| Crystal | Space group | Case | Functional | Result |
|---|---|---|---|---|
| MgPb₂S₃ (010) surface | Immm | slab thickness = 11.5 Å | DFT-HSE06 | surface energy 0.1 J m⁻² |
| BaS | R-3m | neutral sulfur vacancy defect, (111)-oriented, in-plane biaxial strain of +0.8%, supercell size 32 atoms | DFT-PBEsol | average nearest-neighbor outward relaxation at the defect site 0.078 angstrom; largest atomic shift in the host crystal 0.078 angstrom |
| Sr₃GeO | Imma | arsenic incorporated on the germanium sublattice, substitution level 1/8 | DFT-r2SCAN | length of lattice vector a 7.118 angstrom; b 10.06 angstrom; unit-cell parameter c 7.156 angstrom; mean dopant–neighbour distance over the 12 closest atoms 3.598 angstrom; per-atom volume change ΔV/V0 -0.398 % |
| BaYCu₂Ge₂ | P-3m1 | neutral germanium vacancy defect, 24-atom host supercell | DFT-r2SCAN | density of states within about 0.4 eV of the Fermi energy 0.390 states/eV per atom |